Computed values

one-shot HSE06 on r2SCAN+rVV10 orbitals and geometries run on unsupported 8-cation-layer Hf₀.₅Zr₀.₅O₂ (112) slab cleaved from the tetragonal P42/nmc phase, Miller indices referred to a 3.6 × 3.6 × 5.2 Å cell, alternating Hf and Zr planes, under -3% biaxial strain, clean surfaces (remark: not checked against measurements) finished: energy of the equally strained crystal that it was cut from relative to the bulk monoclinic (P21/c) phase without strain = 184.3 meV per cation
B3LYP-D4/C-PCM run on transition state in the aqueous cleavage of the Ga-O bond of GaF2(H2O)-OGa(OH)2(H2O) (a cluster model of Ga2O3) by OH⁻, 3 further explicit waters, etchant at 1 mol/L, hydrolysis; at this point: Ga-O breaks finished: Ga-O distance (bond to the leaving group) = 2.749 Å, magnitude of the imaginary frequency = 49 cm-1
RPBE//rev-vdW-DF2 run on cyclo[CCCH2CHCCCHCH2] adsorbed on Rh(211) (remark: the same calculation in rev-vdW-DF2 missed its lab check) finished: formation energy (against CH4(g) and H2(g)) = 10.79 eV
r2SCAN+rVV10 run on wurtzite AlN doped with 41.7% Lu on the cation sites, unstressed, one Al₂₈Lu₂₀N₄₈ SQS, +P to −P along the lowest unconstrained path located, 48 f.u. switched finished: volume per cation site (at the transition state) = 25.49 Å³, c/a ratio (at the transition state) = 1.510, calculated band gap (at the transition state) = 2.95 eV
DD-r2SCAN run on baddeleyite-type hafnia, Ruᵢ defect, lowest-energy configuration for each charge state (remark: the spin is unsure; not checked against measurements) finished: transition level above valence band (+2/+1) = 3.19 eV, pressure coefficient of the transition level's height above the valence band (+2/+1) = 1 meV/GPa, pressure coefficient of the transition level's depth below the conduction band (+2/+1) = 7 meV/GPa
rev-vdW-DF2 run on the reaction AlCl2F* → AlClF* + Cl* on Al/Ni-terminated NiAl(110) (remark: this method missed its lab check) finished: activation barrier from the adsorbed reactant = 0.37 eV, energy of the transition state relative to the gas-phase reactant = -1.41 eV
rev-vdW-DF2 run on decomposition of the IrO adsorbate to Ir and O adatoms on iridium (111) (remark: this method missed its lab check; a much lower path may exist) finished: activation barrier from the adsorbed reactant = 1.73 eV
r2SCAN+rVV10//rev-vdW-DF2 run on CCHCHCHC(ads) on N-precovered Ru(0001) with an N areal density of 3.9 × 10^14 cm⁻², simulation cell of 1.02 nm² in the surface plane (remark: the same calculation in rev-vdW-DF2 missed its lab check on clean surfaces; the layer rearranges into a higher form than its reference, and a lower one may exist; the search may have missed a lower arrangement of the layer) finished: formation energy (against CH4(g) and H2(g)) = 5.38 eV, change in adsorption energy from the clean surface (positive if weaker) = 1.11 eV
PBEsol run on o-ZrO₂ (Pca2₁, polar) with 1.56% of O sites vacant and uncompensated, Zr₃₂O₆₃ supercell, -2% biaxial strain in the (111) film plane (remark: not checked against measurements) finished: calculated band gap (counting any defect levels) = 1.43 eV
PBEsol run on TiN(111), with a full layer of O in the places of the next N, band of the antisymmetric Ti-O stretch of O bonded to three Ti (22 modes per cell), 0.9 nm² cell (remark: an idealized termination) finished: mean length of the stretching bonds = 1.959 Å
r2SCAN-D4//ωB97X-D3(BJ) run on gaseous RuO2F, name: fluorodioxoruthenium finished: electronic energy of the quartet relative to the doublet = 0.27 eV
LDA run on TiO₂ in the rutile structure, epitaxial (001) film fully strained on SnO₂, I-4 phase (remark: not checked against measurements) finished: strain energy relative to the stress-free cell = 91.2 meV per formula unit, mean in-plane stress (positive if tensile) = 10.7 GPa, imposed biaxial strain (positive if tensile) = 3.80 %
r2SCAN run on In-Ga-O in the amorphous phase (In:Ga at. ratio 3:1), Ga atom (bonded to 4 O; 2.88 Å from the defect) at interstitial H (charge -1; as a hydroxyl; nearest metals In at 2.4 Å, In at 2.5 Å, In at 2.6 Å, Ga at 2.9 Å and In at 2.9 Å) (remark: not checked against measurements; a learned potential made the glass; it may ionize in a larger cell; metals trap two of the electrons, and in HSE06 such forms are almost never as stable as charge +1; without the cell's charged background, about 0.2 eV higher per unit of positive charge; with the core hole its sign may differ) finished: initial-state Ga 1s binding-energy shift (relative to its element's mean in the defect-free film) = 0.13 eV, initial-state Ga 1s binding-energy shift (relative to the same atom without the defect) = 0.21 eV
r2SCAN on r2SCAN+rVV10 geometries run on wurtzite ZnO with Si replacing Zn at the 180° domain wall on (21-30), kinked IDB*, kink spacing 2½ cells, migrating by kink motion, charge state +2, one defect per 89 Å² of wall (remark: not checked against measurements) finished: barrier for the same area of wall without the defect = 0.486 eV
PBEsol (partly with r2SCAN force constants) + T-matrix and Boltzmann transport run on 4H-silicon carbide, Feᵢ defect, 4H phase, 1 × 10^20 cm^-3 of defects with charge -2, ignoring scattering by free carriers, mean over crystal directions (remark: the same calculation in r2SCAN missed its lab check on dopants that give free carriers; the defect's scattering is probably a little low; from a small supercell, whose images affect the defect strongly) finished: lattice thermal conductivity at 300 K (with only the defect's force-constant change, as if it had no mass) = 295 W/(m K)
LAK on r2SCAN geometries run on In-Zn-O in the amorphous phase (In:Zn at. ratio 1:3), O atom (bonded to 1 In and 3 Zn at 1.93 to 2.21 Å), melt-quench model no. 3, without defects (remark: such values missed their lab check; a learned potential made the glass) finished: quadrupole coupling C_Q of ¹⁷O = 2.27 MHz
ωB97M-V//ωB97X-D3(BJ) run on reaction IrI(CO)(g) → Ir(CO)(g) + I(g) (remark: not checked against measurements; a ground state's spin is unsure) finished: bond dissociation energy at 0 K = 2.33 eV
r2SCAN+rVV10 run on (0001)-oriented α-Al₂O₃ with its surface hydroxylated to 15.3 bridging OH per nm², C atom (in a molecule with no bond to the surface; bonded to O and 2 C; one of 2 alike) of intact adsorbed acetylacetone (enol), adsorbed at an areal density of 0.73/nm² finished: bond length C-O = 1.26 Å, shortest bond length C-C = 1.43 Å, longest bond length C-C = 1.49 Å, height above the adsorbate-free surface's top heavy atom = 2.9 Å
r2SCAN molecular dynamics run on Si0.5Ge0.5(100), with OH on each dimer's Si and H on its Ge, on alternate sides of the row, recoil ejection of OH from the surface, recoil: 5.792 eV to whole OH, direction: outward normal, surface attachment: 1 O-Si bond, depth of group's O below highest atom: 0.57 Å, cell: 1.22 nm², temperature: 0 K, one trajectory finished: kinetic energy of the OH along the normal (at 6.97 fs) = 4.23 eV, kinetic energy of the OH along the normal (at 15.38 fs) = 2.49 eV, kinetic energy of the OH along the normal (at 25.88 fs) = 1.38 eV, kinetic energy of the OH along the normal (at 40.88 fs) = 0.78 eV, kinetic energy of the OH along the normal (at 58.88 fs) = 0.50 eV
ωB97M-V//ωB97X-D3(BJ) run on the gas-phase dissociative ionization e⁻ + InCl3(NHMe2) → InCl3 + HNMe2⁺ + 2 e⁻ (remark: not checked against measurements) finished: thermochemical threshold energy at 0 K = 9.70 eV
RPBE + defect scattering theory run on Pd2Al3 [P-3m1], Al vacancy, the 1a Al site (remark: not checked against measurements) finished: residual resistivity in the dilute limit (averaged over directions) = 13.6 μΩ cm per at.%
ωB97M-V without VV10//ωB97X-D3(BJ) run on gaseous InMe, name: methylindium finished: dipole moment = 0.13 D
PBEsol on HSE06 geometries run on alpha-quartz silicon dioxide [P3₂21, #154], Hᵢ–Ga(Si), charge -1, spin 1/2, about C1 symmetry, nucleus: Si with 4 O at 1.57 to 1.63 Å, 3.23 Å from the atom with the most spin (remark: this charge is never the stable one; the isotropic part lacks core polarization) finished: isotropic ²⁹Si hyperfine coupling a = -20.0 MHz, axial ²⁹Si hyperfine coupling b (A∥ = a + 2b) = -1.45 MHz
ωB97M-V/C-PCM//B3LYP-D4 with no outer waters and a literature proton hydration energy run on aqueous half-reaction [FeCl(H2O)5]²⁺ + e⁻ ⇌ [FeCl(H2O)5]⁺ (remark: the same calculation in ωB97M-V/SMD missed its lab check) finished: standard reduction potential vs SHE = 1.97 V
rev-vdW-DF2 run on β-Si3N4(0001) with 6.0 NH2 and 6.0 NH per nm², band of the symmetric N-H stretch of weakly hydrogen-bonded NH2 bonded to Hf and Si (one mode per cell) at the reacting site before the step N-HfCl3* + NH3 → N-HfCl2(NH2)* + HCl (earlier: HfCl4 binds at N-H and loses Cl as HCl), 1.5 nm² cell (remark: not checked against measurements) finished: infrared intensity (per cell, field normal to the surface) = 0.1 km/mol
r2SCAN+rVV10//rev-vdW-DF2 run on Ta(CO)₂ adsorbate on Al₃Ta(110), Al-terminated (remark: the same calculation in rev-vdW-DF2 missed its lab check) finished: formation energy (against Ta(s), CH4(g), H2O(g) and H2(g)) = 4.23 eV
r2SCAN run on monolayer In₂Se₃ with the α-In₂Se₃-type structure, biaxial strain: +1%, polarization reversal: uniform, lattice: fixed (remark: not checked against measurements) finished: switching barrier = 79.74 meV per 5-atom cell
harmonic transition-state theory on optB88-vdW//rev-vdW-DF2 run on the reaction SiH3N(CH3)2* → N(CH3)2* + SiH3* on Si-terminated Mo5Si3(110) (remark: the same calculation in rev-vdW-DF2 missed its lab check on barriers; further bonds break past the saddle) finished: log10 of the forward rate constant in s⁻¹ (200 °C) = 6.3, log10 of the forward rate constant in s⁻¹ (300 °C) = 7.2, log10 of the forward rate constant in s⁻¹ (400 °C) = 7.9, log10 of the backward rate constant in s⁻¹ (300 °C, per site at unit coverages) = 0.0, log10 of the reaction probability per collision from the gas (300 °C) = 0.0
r2SCAN run on amorphous In-Ga-Zn oxide (In:Ga:Zn = 3:1:1), O atom (bonded to 2 In, 1 Ga and 1 Zn; 3.76 Å from the defect) at interstitial H (charge +1; as a hydroxyl; nearest metals In at 2.6 Å, Zn at 2.7 Å, In at 2.7 Å, Ga at 2.7 Å and In at 2.8 Å) (remark: such values missed their lab check; a learned potential made the glass) finished: quadrupole coupling C_Q of ¹⁷O = 3.28 MHz, field-gradient asymmetry η = 0.86
LDA run on wurtzite GaN doped with 33.3% Sc on the cation sites, (0001) thin film under +3% biaxial strain, one quasirandom Ga₃₂Sc₁₆N₄₈ supercell (remark: not checked against measurements) finished: static permittivity perpendicular to c (at fixed strain) = 11.72, static permittivity along c (at fixed strain) = 16.69
r2SCAN+rVV10//rev-vdW-DF2 run on adlayer of atomic Ru on Ru/Si-terminated CsCl-type RuSi(110), simulation cell of 0.97 nm² in the surface plane (remark: not checked against measurements; lies above a mixture of thinner and denser layers in rev-vdW-DF2; the program warned about an electronic state) finished: mean formation energy per adsorbate (14.4 per nm², against Ru(s)) = 0.84 eV
r2SCAN run on gallium(III) arsenide (GaAs) [F-43m, #216], Cu_i at the Ga-terminated core of the 90° Shockley partial, Burgers vector 1/6⟨112⟩, line along ⟨110⟩, glide plane (111), core structure: glide set, with the double-period reconstruction, one defect per 16.0 Å of line finished: distance from Cu to its nearest atom (in the bulk, charge +1) = 2.49 Å, Löwdin charge of Cu (in the bulk, charge +1) = 0.84 e